Simulation summary

1. clean Si(001)-2×1, with one P atom just under the site, reaction BH3(g) → BH2* + H* (dissociative adsorption) at the two atoms of one dimer (bare Si and bare Si), 2.36 nm² cell: r²SCAN+rVV10 (remark: the saddle covers only a later part of the step) d(B–Si) at the TS (bond formed) 1.99 Å, d(H–Si) at the TS (bond formed) 1.53 Å, d(B–H) at the TS (bond cleaved) 1.83 Å, lower bound on the imaginary mode frequency at the first-order saddle point 309 cm-1
2. clean Si(001)-2×1, calculated in a cell of four dimers, reaction BH3(g) → BH2* + H* (dissociative adsorption) at the two atoms of one dimer (bare Si and bare Si), A = 1.18 nm² per surface cell: r²SCAN+rVV10 d(B–Si) at the TS (bond formed) 1.97 Å, d(H–Si) at the TS (bond formed) 1.52 Å, d(B–H) at the TS (bond cleaved) 1.93 Å, lower bound on the imaginary mode frequency at the first-order saddle point 282 cm-1
3. clean (2×1)-reconstructed Si0.25Ge0.75(001), reaction BH3(g) → BH2* + H* (dissociative adsorption) at the two atoms of one dimer (bare Si and bare Si), A = 2.51 nm² per surface cell: r²SCAN+rVV10 (remark: one random arrangement of the alloy) d(B–Si) at the TS (bond formed) 1.96 Å, d(H–Si) at the TS (bond formed) 1.52 Å, d(B–H) at the TS (bond cleaved) 1.97 Å, lower bound on the imaginary mode frequency at the first-order saddle point 255 cm-1
4. Si(001)-2x1:H containing one C atom in the subsurface position right below the reaction site, reaction BH3(g) + H* → BH2* + H2(g) (exchange with a surface group; the two bonds swap partners) at a surface Si atom, A = 2.36 nm² per surface cell: r²SCAN+rVV10 (remark: the saddle covers only a later part of the step; the saddle may be that of another motion) d(B–Si) at the TS (bond formed) 1.95 Å, d(H–H) at the TS (bond formed) 0.75 Å, d(B–H) at the TS (bond cleaved) 2.58 Å, d(Si–H) at the TS (bond cleaved) 3.42 Å, lower bound on the imaginary mode frequency at the first-order saddle point 61 cm-1